Task: estimate the r²SCAN result for Cs2Rb7I9 (space group Amm2).
Answer: net magnetization 0.00 μB/atom

Task: estimate the PBE+U result for orthorhombic FeBa₄O₅ (space group Cmcm).
Answer: net magnetization 0.00 μB/atom

Q: What does r²SCAN give for Li3Ni4MnO8 (space group P1)?
A: The net magnetization is 0.00 μB/atom.

Task: estimate the r²SCAN result for tetragonal TlAg₂Lu₂ (space group P4/mbm).
Answer: net magnetization 0.00 μB/atom

Q: What does HSE06 give for tetragonal RaKSeF (space group P4/nmm)?
A: The net magnetization is 0.00 μB/atom.

Q: What does r²SCANh give for CaCdSe2 (space group R-3m)?
A: The net magnetization is 0.00 μB/atom.

Q: What does r²SCAN give for hexagonal Zn₂NiCo₂Y (space group P6/mmm)?
A: The net magnetization is 0.00 μB/atom.

Task: estimate the PBE+D3 result for triclinic C₇H₅N₃S₂ (space group P1).
Answer: net magnetization 0.00 μB/atom